Simulation summary

pristine Rh(111), band of the antisymmetric deformation of CH3 bonded to two Rh (the higher in wavenumber of 2 such; one mode per cell) at the reacting site before the step Me* + H* → CH4 (earlier: CH4 dissociates at a bond to H), 1.0 nm² cell by r²SCAN+rVV10 (remark: not checked against measurements) → infrared intensity (per cell, field normal to the surface) 0.0 km/mol
amorphous SiO2 surface carrying 4.1 × 10¹⁴ OH/cm², band of the rock of CH3 bonded to Si (mixed with the symmetric Si-O stretch of O bonded to two Si; the highest in wavenumber of 3 such; 2 modes per cell) at the reacting site after the step O-H* + O-SiMe2(NMe2)* → (O)2SiMe2* + HNMe2 (earlier: SiMe2(NMe2)2 binds at O-H and loses NMe2 as HNMe2), 1.5 nm² cell by GGA-PBEsol (remark: not checked against measurements; one small patch, and a learned potential made the glass; the product may have lower forms; rough, from few k-points) → infrared intensity (per cell, summed over both in-plane directions) 240 km/mol
bare Ru(0001), band of the C-H stretch of CH3 bonded to N (the 3rd highest in wavenumber of 5 such; one mode per cell) at the reacting site after the step Hf(NMe2)4 → Hf(NMe2)3* + NMe2*, 1.0 nm² cell by r²SCAN+rVV10 (remark: not checked against measurements; the product may have lower forms) → infrared intensity (per cell, field normal to the surface) 0.6 km/mol
adsorbate-free InP(110), band of the Mo-Cl stretch of Cl bonded to Mo (one mode per cell) at the reacting site after the step MoO2Cl2 → MoO2Cl* + Cl*, 1.5 nm² cell by r²SCAN+rVV10 (remark: not checked against measurements; the product may have lower forms) → infrared intensity (per cell, field normal to the surface) 47 km/mol
amorphous InGaZnO4 surface carrying 6.9 × 10¹⁴ OH/cm², band of the O-H stretch of OH bonded to Ga and In (one mode per cell) at the reacting site before the step O-H* + TiCl4 → O-TiCl3* + HCl, 1.2 nm² cell by r²SCAN+rVV10 (remark: not checked against measurements; one small patch, and a learned potential made the glass) → infrared intensity (per cell, field normal to the surface) 14 km/mol
β-Si3N4(0001) with NH2 and NH coverages of 6.0 and 6.0 nm⁻², band of the antisymmetric Hf-N stretch of NH2 bonded to Hf (mixed with the rock of NH2 bonded to Hf; one mode per cell) at the reacting site after the step N-Hf(NH2)(NEtMe)2* + NH3 → N-Hf(NH2)2(NEtMe)* + HNEtMe (earlier: Hf(NEtMe)4 binds at N-H and loses NEtMe as HNEtMe, then NH3 replaces the grafted group's NEtMe with NH2, releasing HNEtMe), 1.5 nm² cell by GGA-PBEsol (remark: not checked against measurements; the product may have lower forms; less sure, as it couples to atoms that were held) → infrared intensity (per cell, field normal to the surface) 0.3 km/mol
bare silicon (001) surface with a 2×1 reconstruction, band of the wag of BH2 bonded to C and Si (one mode per cell) at the reacting site after the step BH3(g) → BH2* + H* (at the two atoms of one dimer (bare Si and bare C)), 2.4 nm² cell by r²SCAN+rVV10 (remark: not checked against measurements; the product may have lower forms) → infrared intensity (per cell, field normal to the surface) 3.2 km/mol
hydroxyl-terminated monoclinic HfO2(-111) with 2.3 terminal and 2.3 bridged OH per nm², band of the bend of OH bonded to two Hf (the lower in wavenumber of 2 such; one mode per cell) at the reacting site after the step O-H* + ZrCl4 → O-ZrCl3* + HCl, 1.3 nm² cell by GGA-PBEsol (remark: not checked against measurements; the product may have lower forms) → infrared intensity (per cell, field normal to the surface) 12 km/mol
bare Al(111), band of the symmetric N-C stretch of CH3 bonded to N (one mode per cell) at the reacting site before the step SiMe3* → SiMe2* + Me* (earlier: SiMe3(NMe2) dissociates at its bond to NMe2), 1.1 nm² cell by GGA-PBEsol (remark: not checked against measurements) → infrared intensity (per cell, field normal to the surface) 14 km/mol
bare germanium (001) surface with a 2×1 reconstruction, band of the symmetric C-H stretch of CH3 bonded to Si (one mode per cell) at the reacting site after the step SiH3CH3(g) → SiH2CH3* + H* (at the two atoms of one dimer (bare Ge and bare Ge)), 2.6 nm² cell by rev-vdW-DF2 (remark: not checked against measurements; the product may have lower forms) → infrared intensity (per cell, field normal to the surface) 0.0 km/mol
(001)-oriented Si0.5Ge0.5 (2×1 surface, H-capped apart from the active site), band of the antisymmetric Ge-H stretch of GeH3 bonded to Si (4 modes per cell) at the reacting site after the step Ge2H6(g) → GeH3* + GeH3* (at the two atoms of one dimer (bare Si and bare Si)), 2.5 nm² cell by GGA-PBEsol (remark: not checked against measurements; the product may have lower forms; rough, from few k-points) → infrared intensity (per cell, summed over both in-plane directions) 550 km/mol
OH-terminated α-Al2O3(0001) with 15.3 bridging OH nm⁻², band of the rock of CH3 bonded to Si (the highest in wavenumber of 3 such; one mode per cell) at the reacting site after the step O-H* + O-SiMe2(NMe2)* → (O)2SiMe2* + HNMe2 (earlier: SiMe2(NMe2)2 binds at O-H and loses NMe2 as HNMe2), 1.4 nm² cell by rev-vdW-DF2 (remark: not checked against measurements; the product may have lower forms) → infrared intensity (per cell, field normal to the surface) 1.1 km/mol
adsorbate-free GaN(10-10), band of the rock of CH3 bonded to N (mixed with the antisymmetric N-C stretch of CH3 bonded to N; the 2nd highest in wavenumber of 3 such; 10 modes per cell) at the reacting site after the step Hf(NMe2)4 → Hf(NMe2)3* + NMe2*, 1.0 nm² cell by rev-vdW-DF2 (remark: not checked against measurements; the product may have lower forms) → infrared intensity (per cell, field normal to the surface) 11 km/mol